Pb7C4Ge3 (R3m) (at 3 GPa) was studied in PET-OMAD-S (machine-learned potential), where its mean atomic volume equals 21.9 Å^3/atom.
AuCrO₂ (R3̄m, rhombohedral) (constrained to the AgCrO₂ lattice) was studied in DFT-r2SCAN, where its nearest-neighbor distance averaged over all atoms equals 2.021 Å and its mean distance d_avg of the 2 nearest atoms from the Au site equals 2.095 Å.
Within r2SCAN+rVV10, MgZnO₂ (P3m1, trigonal) (remark: doubtful: it includes the strain energy of another functional's geometry) is found to have a ΔH_f of -2.32 eV per atom.
Fe₃SnSi (R3m, rhombohedral) ((0001)-plane biaxial strain: -1%) was studied in DFT-PBE, where its net spin moment equals 1.07 μ_B/atom.
Within r2SCANh, W₄S₃Se₅ (Pm, monoclinic) (strained +1.2% in shear between [010] and [001]) is found to have a calculated smallest direct gap of 1.806 eV.
Within Stillinger-Weber (force field), CdZnS2 (P3m1) (-1.5% biaxial strain in the (0001) plane) is found to have a mean atomic volume of 21.7 Å^3/atom.
Within PET-MAD-S 1.6 (machine-learned potential), alpha-pentatantalum trisilicide (I4/mcm, tetragonal) (+1% (110) biaxial strain, out-of-plane dimension fixed) is found to have an energy difference ΔE with respect to the unstrained lattice of 4.228 meV/atom and a mean in-plane stress (negative in compression) of 4.264 GPa.
Within MACE-MPA-0 (machine-learned potential), InAlS₃ (C2/m, monoclinic) is found to have a lowest q = 0 optical phonon frequency ν_opt (minus sign if imaginary) of -52.38 cm⁻¹.